Calculated properties

* AuMnSb (F-43m): PET-OMat-S (machine-learned potential) (remark: not the ground state) formation energy 0.02 eV/atom